First-principles data

crystal	space group	system	functional	remark	average volume per atom [Å^3/atom]
Zn4HgSe2Te3	R3m, rhombohedral	+2.4% uniaxial strain along [11-20]	r2SCAN	-	27.8
AlScCu2Se4	I-42m, tetragonal	+0.5% biaxial strain in the (001) plane	r2SCAN	-	22.9
FeLiO3	R-3, rhombohedral	-	PBEsol	-	9.2
ZnSr3O4	Cmmm, orthorhombic	-	rigid-ion Morse (force field)	doubtful: it relaxed to a cell whose proportions differ from the given one's by over 8%	15.2
Co2ZrP2	P-3m1, trigonal	at 1.5 GPa	PBEsol	-	13.6
Hg4CdMg2S7	R3m, rhombohedral	+1.5% biaxial strain in the (0001) plane	PET-MAD-S 1.6+D3(BJ) (machine-learned potential)	-	25.0
In4Ni	Pm-3m, cubic	-	SOGGA	-	23.5
CoTiSi	Pnma, orthorhombic	-	PET-OMAD-S (machine-learned potential)	-	12.6